Compound	Symmetry	System	Functional	Remark	Result
monoclinic zirconium dioxide	-	nitrogen dopant on an oxygen site neighboring an yttrium dopant on a zirconium site, ground-state structure at each charge state q	DD-r²SCAN	not checked against measurements	lowest principal elastic dipole moment at charge +4 and EF = Ev (positive sign: defect expands the lattice) 11.7 eV; median eigenvalue of Pij for q = +4 and EF = Ev (positive = lattice expansion) 25.2 eV; largest principal elastic dipole component, q = +4, Fermi level referenced to and set at the VBM (positive sign for lattice dilation) 27.0 eV
Ru2Al3	I4/mmm	vacancy-mediated migration of beryllium, substitutional on the Al site, paired with V_Al	r²SCAN	not checked against measurements	Eb(solute–vacancy), with Eb > 0 for attraction -0.03 eV
elementary step SiF2CH3* → SiFCH3* + F* on the Si-terminated (210) surface of HfSi (cell with b < c < a)	-	-	RPBE//rev-vdW-DF2	not checked against measurements	ΔE_rxn (species adsorbed separately) -0.28 eV
HfSe2-supported HfSSe layer (S-Hf-Se bottom to top) in AbC BcA registry	-	registry given bottom first, anions in caps, strained to a shared lattice constant a	HSE06 on r²SCAN+rVV10 geometries	not checked against measurements	vacuum-aligned VBM at Γ (upper-side vacuum) -6.074 eV; VBM weight on layer 1 from the bottom 99 %; VBM weight on layer 2 from the bottom 1 %; energy of the conduction band bottom at M with the top-side vacuum level set to zero -4.995 eV; CBM weight on layer 1 from the bottom 68 %; CBM weight on layer 2 from the bottom 32 %
4H-SiC	P63mc	Mg on Si's site next to P on C's site, 4H polytype, charge +2, spin 3/2, on the quasi-cubic site of C and the quasi-cubic site of Si, about C3v symmetry, nucleus: Mg with 4 C at 2.09 to 2.36 Å and 1 P at 2.39 Å, part of the defect, 2.09 Å from the atom with the most spin	r²SCAN on HSE06 geometries	-	e²qQ/h for ²⁵Mg 2.44 MHz; Voronoi spin population of the atom 0.134 electrons
single-silanol-terminated (101) surface of α-cristobalite SiO2 with a hydroxyl density of 4.9 nm⁻²	-	etch step (*O)SiCl3 + HCl(g) + H2O(g) → *OH + H2O(g) + SiCl4(g) (HCl breaking the last Si-O back bond, with H2O as the proton's relay; once the site has reacted with 2 HCl), supercell cross-section 1.63 nm²	HSE06-D3(BJ)//r²SCAN+rVV10	r2SCAN+rVV10 missed its lab check on barriers; a higher saddle may lie on the way; a proton is already shared or passed in the adsorbed state; other bonds change too; the saddle covers only a later part of the step; the saddle covers only part of the step	activation energy Ea with respect to the adsorbed reactant state 2.12 eV; effective barrier (largest energy rise from an earlier to a later state along the pathway, including desorption) 2.12 eV
baddeleyite-type hafnia	-	tantalum dopant on a hafnium site neighboring an yttrium dopant on a hafnium site, in the q = 0 charge state	r²SCAN	such values missed their lab check	initial-state ΔBE(O 1s) vs. defect-free crystal (single atom at r = 4.2 Å from defect center) -0.17 eV
amorphous InGaO_x (In/Ga = 3/1)	-	In atom (bonded to 5 O; 3.52 Å from the defect) at an O vacancy (charge +2; the missing O was bonded to 3 In and 1 Ga; nearest metals In at 2.1 Å, Ga at 2.4 Å, In at 2.5 Å, In at 2.7 Å and Ga at 3.3 Å)	LAK on r²SCAN geometries	such values missed their lab check, which had only other elements; a learned potential made the glass	¹¹⁵In nuclear quadrupole coupling constant (C_Q) 162 MHz
monolayer MoTe2 with an adsorbed Co_6 cluster	-	lowest total energy among the structures sampled, no cluster-surface reaction	rev-vdW-DF2	the same calculation in r2SCAN+rVV10 missed its lab check; an atom lies within the surface; includes the cost of raising sunken adatoms to the surface; a larger cell may hold a lower, longer shape; rests on an intact structure that is metastable against reacting with the surface	average adatom–adatom binding energy per atom of the cluster, isolated-adatom reference (positive = attractive) -0.57 eV; detachment energy of one atom to an isolated adatom -0.38 eV
anatase titania	-	nickel dopant on a titanium site, net magnetization 0 μB (q = 0), 1 μB (q = -1)	r²SCAN	the same atoms are lower as another defect; such energies were too low in their lab check	vertical emission energy for radiative electron capture at charge state 0 0.76 eV; vertical electron photoionization energy of the defect in charge state -1 2.30 eV
HfZrO4 (HZO)	Pc	lanthanum dopant on a hafnium site, polar orthorhombic phase, Hf and Zr in alternate (001) planes, charge +2, spin 3/2, about C1 symmetry, nucleus: Zr with 7 O at 2.03 to 2.28 Å, 8.26 Å from the atom with the most spin	PBEsol on HSE06 geometries	a lower, rearranged state exists; the defect's images may have set the spin's place; the isotropic part is numerically unsure by about 3 MHz; the isotropic part lacks core polarization	isotropic component of the ⁹¹Zr hyperfine tensor -2.80 MHz
polar orthorhombic (Pca21) ZrO2 with Nd on 6.25% of the cation sites and compensating vacancies on 1.56% of the O sites	-	Zr30Nd2O63 SQS (one configuration), (111) film strained biaxially by -2%, collective polarization reversal, o-t-o path	r²SCAN+rVV10	-	mean distance moved by the anions relative to the cations 0.506 angstrom; anion effective charge Z_eff averaged over its displacement -1.98 e
amorphous GaZnO_x (Ga/Zn = 5/1)	-	O atom (bonded to 2 Ga; 3.60 Å from the defect) at an O vacancy (charge +2; the missing O was bonded to 2 Ga and 2 Zn; nearest metals Ga at 2.2 Å, Ga at 2.4 Å, Zn at 2.5 Å, Zn at 2.8 Å and Ga at 3.4 Å)	r²SCAN	such values missed their lab check; a learned potential made the glass	C_Q (e²qQ/h) of ¹⁷O 5.27 MHz; asymmetry parameter η of the electric field gradient tensor 0.45
vitreous Al3O3N	-	reaction Al-O + HCl → Al-Cl + H-O of one molecule with one Al-O bond, at one 1.76 Å bond picked as typical, with the attacked Al bonded to 2 O and 2 N, and the leaving O to 3 Al at angles of 93° and 137° to the bond, with the molecule beside it, before it reacts	r²SCAN+rVV10	a learned potential made the glass	d(Al–O) between the attacked and leaving atoms 1.78 angstrom; distance between the attacked Al and the Cl of the molecule 2.74 angstrom; distance between the Cl of the molecule and the transferred H 1.29 angstrom; distance of the transferred hydrogen atom from the leaving oxygen atom 2.15 angstrom
amorphous InZnO_x (In/Zn = 1/5)	-	Zn atom (bonded to 4 O; 3.41 Å from the defect) at an O vacancy (charge 0; the missing O was bonded to 1 In and 3 Zn; nearest metals Zn at 1.6 Å, Zn at 2.1 Å, Zn at 2.3 Å, In at 2.6 Å and Zn at 3.3 Å)	LAK on r²SCAN geometries	such values missed their lab check; a learned potential made the glass	⁶⁷Zn quadrupolar coupling constant C_Q 13.2 MHz
Mo diffusion along the Σ7 (21-30)[0001] symmetric tilt grain boundary in hcp Ru	-	-	r²SCAN	this method missed its lab check	activation energy Q for diffusion parallel to [4-510], incl. any defect formation 3.75 eV
interstitial Cl in amorphous In-Ga-Zn oxide (In:Ga:Zn = 3:2:1)	-	mean over sites	HSE	a learned potential made the glass; not checked against measurements; a lower hop is often missed; one hop doesn't show how mobile it is	minimum single-hop activation energy for Cl migration, q = -1 1.32 eV
vacant Ga site near the interface of pseudomorphic Al0.25Ga0.75N on GaN(0001)	-	GaN (0001) Ga-face against Al0.25Ga0.75N, interface 1, 3.6 Å into GaN, site bonded to 4 N	HISS	one site in one model; the defect moves or rebonds away from this site; includes a wider rearrangement of the stack; the same calculation in HSE06 missed its lab check	+4/+3 CTL relative to the GaN VBM 0.35 eV
clean (110) surface of molybdenum	-	N atom (bonded to 2 C and W, and to Mo of the surface) of intact adsorbed W(NtBu)2(NMe2)2, surface coverage 0.65 nm⁻²	r²SCAN ΔSCF on r²SCAN+rVV10 geometries	its lab check passed, but had no case like this; partly dissociated, with a bond stretched by over 18%; at best metastable, as a reacted form is lower	EB(N 1s) (EF = 0, calibrated to one experimental line) 398.15 eV
SrO-terminated tetragonal SrTiO3 (001), originally clean, after adsorbing 2.5 HBr per square nanometre	-	removal of one surface atom as SrBr2(g), 1.21 nm^2 surface supercell	r²SCAN+rVV10	not checked against measurements; an upper bound	energy cost of removal at the easiest site found, with any ligands abstracted from the surface 4.49 eV
reaction SiH2I2* → SiH2I* + I* on Ru/Si-terminated CsCl-type RuSi(110) precovered with 7.2 Cl per nm²	-	cell cross-section 0.97 nm^2	r²SCAN+rVV10//rev-vdW-DF2	the same calculation in rev-vdW-DF2 missed its lab check on clean surfaces' barriers; the surface itself rearranges; any barrier to entering the layer is left out; only an estimate, as no saddle converged	transition-state energy relative to the gas-phase reactant -0.35 eV
GaAs (gallium(III) arsenide)	-	titanium dopant on a gallium site, q = -1, 2 unpaired spins, without phonon-carrier scattering	r²SCAN + T-matrix and Boltzmann transport	this method missed its lab check on dopants that give free carriers; the defect's scattering is probably a little low; leaves out scattering by the defect's spin or reorientation	threshold defect concentration (10% decrease in lattice thermal conductivity κ_lat, 300 K) 1.9e+19 cm^-3; threshold defect concentration (50% decrease in lattice thermal conductivity κ_lat, 300 K) 3e+20 cm^-3
a-In-Ga-Zn-O (In:Ga:Zn = 2:1:2) containing an H_i defect	-	161-atom supercell, sample 6	r²SCAN + transition-state theory	a learned potential made the glass; the activation energy is too high, to judge by measurements	Ea of defect diffusion in charge state +1, 100–400 °C 1.16 eV
LaCl3(10-10)	-	reaction La(tfac)3* → La vacancy + La(tfac)3(g) (tfac = trifluoroacetylacetonate) at a top La atom (originally bonded to 8 Cl), 1.96 nm² cell	rev-vdW-DF2//r²SCAN+rVV10	not checked against measurements	energy required for desorption of the etch product 3.60 eV
TiSi2 (titanium disilicide)	Fddd	unsupported (111) film with a thickness of 0.87 nm, made, axes labelled so that a is shortest and c longest, 14-layer slab, both surfaces Si-terminated, cut plane 0.28 Å above the next Si layer, 4.4 Cl atoms/nm² in an ordered overlayer on the upper surface, T = 300 K, transport along [10-1]	PBEsol on rescaled r²SCAN geometries	not checked against measurements	ballistic conductance per unit width for a Fermi level shift of -0.2 eV 4.06 G₀/nm; ballistic conductance per unit width for a Fermi level shift of -0.1 eV 3.51 G₀/nm; ballistic conductance per unit width for a Fermi level shift of +0.1 eV 4.19 G₀/nm; ballistic conductance per unit width for a Fermi level shift of +0.2 eV 4.20 G₀/nm
amorphous InGaO_x (In/Ga = 2/1)	-	Ga atom (with a share of the trapped electrons; neighbours O at 1.82, 1.86, 1.92 and 1.94 Å; nearest metal In at 3.01 Å; 1.99 Å from the defect) at an O vacancy (charge 0; the missing O was bonded to 1 In and 2 Ga; nearest metals Ga at 1.7 Å, Ga at 2.0 Å, In at 2.4 Å, In at 2.9 Å and Ga at 3.7 Å)	r²SCAN	a learned potential made the glass; it may ionize in a larger cell	excess s-electron population in the atomic sphere over that of the same atom in the absence of the defect 0.05
interstitial F near the Si4O5N2/Si(001) interface	-	0.6 Å into a-Si4O5N2 from interface 2, 1 Si neighbours at q = +1, 1 Si neighbours at q = -1, EF = E_VBM(Si), vs. F2 molecules	HSE	one site in one model; includes a wider rearrangement of the stack; the defect moves or rebonds away from this site; not checked against measurements	formation energy, charge state -1 -2.23 eV
gas-phase dissociative ionization e⁻ + BMe2(OPh) → BMe2⁺ + OPh + 2 e⁻	-	-	PBE0-D3(BJ)//ωB97X-D3(BJ)	not checked against measurements	thermodynamic energy threshold E_thr at 0 K 10.93 eV
polar orthorhombic (Pca21) HfO2 with La on 6.25% of the cation sites and compensating vacancies on 1.56% of the O sites	-	Hf30La2O63 SQS (one configuration), (111) film strained biaxially by -1%, collective polarization reversal, o-t-o path	r²SCAN+rVV10	not checked against measurements; the tetragonal structure is distorted	ferroelectric switching barrier 81.4 meV per formula unit; energy difference between the reversed and initial states at fixed dopant positions 52.7 meV per formula unit; half the switched polarization along c 49.3 μC/cm²; spontaneous polarisation normal to the film surface, Ps,⊥ 29.0 μC/cm²
the aqueous cleavage of the Ge-Si bond of GeH2-Si on an edge of a ten-atom cage cut from silicon and capped with H, as on a (100) face, with Si elsewhere (a cluster model of SiGe) by F⁻	-	3 further explicit waters, etchant at 1 mol/L, an alternative to the lowest path found, direct path with no adduct	ωB97M-V/C-PCM//B3LYP-D4	this method missed its lab check; rough, as a constrained structure stands in for a saddle; ωB97M-V's barriers for Ge and SiGe are far above those from measured etch rates	ΔG‡(25 °C, largest rise from reactants or any earlier minimum) 157.0 kJ mol⁻¹
aqueous oxidation of the Si-Si bond of SiH(OSiH3)(SiH3)-SiH3 (a cluster model of silicon's native oxide) by H2O2 with F⁻	-	3 additional explicit water molecules, 1 M preassociated etchant, stepwise oxidation	LC-ωPBE-D3(BJ)/SMD//B3LYP-D4	this method missed its lab check; the change with temperature is unreliable	log10 of the Eyring rate constant per bond (s⁻¹) at 80 °C and 1 M preassociated etchant -3.4
amorphous Ga-Zn oxide (Ga:Zn = 2:1)	-	O atom (bonded to 2 Ga and 1 Zn at 1.85 to 1.94 Å), defect-free, quenched sample 7	HSE06 on r²SCAN geometries	such values missed their lab check; a learned potential made the glass	C_Q (e²qQ/h) of ¹⁷O 5.43 MHz